Calculations on a 3-atom Mo nanocluster on β-Si₃N₄(10-10) whose surface holds 4.5 NH₂ and 4.5 NH per nm² (unreacted with the surface) with rev-vdW-DF2 (remark: the same calculation in r2SCAN+rVV10 missed its lab check; may include a change of the surface itself; rests on an intact structure that is metastable against reacting with the surface; the program warned about an electronic state; the flat form isn't level) yield an energy of the heaped or upright form less the flat-lying form of -0.55 eV.
Calculations on Ti_6 cluster on the clean GaN(10-10) surface (unreacted with the surface) with r2SCAN+rVV10 (remark: this method missed its lab check; a larger cell may hold a lower, longer shape; rests on an intact structure that is metastable against reacting with the surface) yield an energy of the heaped or upright form less the flat-lying form of -0.37 eV.
With rev-vdW-DF2, we obtain for Au_6 supported on CH₃-passivated Si(111), every top-layer Si atom capped by a single CH₃ (unreacted with the surface) (remark: the same calculation in r2SCAN+rVV10 missed its lab check) an energy of the heaped or upright form less the flat-lying form of 0.12 eV.
Calculations on a 6-atom Mo cluster on Pt(111) (unreacted with the surface) with RPBE (remark: the same calculation in r2SCAN+rVV10 missed its lab check; rests on an intact structure that is metastable against reacting with the surface) yield an energy of the heaped or upright form less the flat-lying form of 0.33 eV.
Calculations on a 4-atom Pd cluster on Ru(0001), with a quarter layer of O in hcp hollows (2×2) (unreacted with the surface) with r2SCAN+rVV10 (remark: this method missed its lab check; a larger cell may hold a lower, longer shape; rests on an intact structure that is metastable against reacting with the surface; the slab's magnetism may be an artefact) yield an energy of the heaped or upright form less the flat-lying form of 1.04 eV.
Calculations on a 3-atom Bi cluster on the bare α-Al₂O₃(0001) surface (unreacted with the surface) with DFT (PBEsol) (remark: the same calculation in r2SCAN+rVV10 missed its lab check; the flat form isn't level) yield an energy of the heaped or upright form less the flat-lying form of 0.87 eV.
Calculations on Ru_5 on O-terminated TiN(111), O filling every site of the next N layer (unreacted with the surface) with r2SCAN+rVV10 (remark: this method missed its lab check; an idealized termination) yield an energy of the heaped or upright form less the flat-lying form of -1.17 eV.
With DFT (PBEsol), we obtain for Al_3 on single-layer WS₂ (unreacted with the surface) (remark: the same calculation in r2SCAN+rVV10 missed its lab check) an energy of the heaped or upright form less the flat-lying form of 0.20 eV.
Calculations on Bi_3/graphene (unreacted with the surface) with rev-vdW-DF2 (remark: the same calculation in r2SCAN+rVV10 missed its lab check) yield an energy of the heaped or upright form less the flat-lying form of 0.14 eV.
Calculations on Au3 cluster on Rh(111) (unreacted with the surface) with r2SCAN+rVV10 (remark: this method missed its lab check; the slab's magnetism may be an artefact) yield an energy of the heaped or upright form less the flat-lying form of 1.04 eV.
Calculations on a 5-atom Al cluster on θ-TaN(0001), with a full layer of NH in the places of the next N (unreacted with the surface) with DFT (PBEsol) (remark: the same calculation in r2SCAN+rVV10 missed its lab check; an idealized termination; the flat form isn't level) yield an energy of the heaped or upright form less the flat-lying form of -2.16 eV.
With RPBE, we obtain for a 3-atom ruthenium cluster on the bare (001) face of β-Mo₂N (unreacted with the surface) (remark: the same calculation in r2SCAN+rVV10 missed its lab check; rests on an intact structure that is metastable against reacting with the surface; the heaped form may be barely stable, or a saddle) an energy of the heaped or upright form less the flat-lying form of 1.30 eV.
Calculations on Ni 5-atom cluster on α-cristobalite SiO₂(101) with 4.9 F per square nanometre (unreacted with the surface) with rev-vdW-DF2 (remark: the same calculation in r2SCAN+rVV10 missed its lab check; a lower flat form between the capping groups may have been missed) yield an energy of the heaped or upright form less the flat-lying form of -1.51 eV.
Calculations on Cu_5 cluster on the clean InP(110) surface (unreacted with the surface) with r2SCAN+rVV10 (remark: this method missed its lab check; may include a change of the surface itself; an atom lies within the surface; rests on an intact structure that is metastable against reacting with the surface) yield an energy of the heaped or upright form less the flat-lying form of -0.27 eV.
With RPBE, we obtain for Ag_5 cluster on the clean ZrN(100) surface (unreacted with the surface) (remark: the same calculation in r2SCAN+rVV10 missed its lab check; a larger cell may hold a lower, longer shape; the program warned about an electronic state) an energy of the heaped or upright form less the flat-lying form of 0.74 eV.
With r2SCAN+rVV10, we obtain for Rh_4 cluster on the clean NiAl(110) surface (unreacted with the surface) (remark: this method missed its lab check; a larger cell may hold a lower, longer shape) an energy of the heaped or upright form less the flat-lying form of 1.64 eV.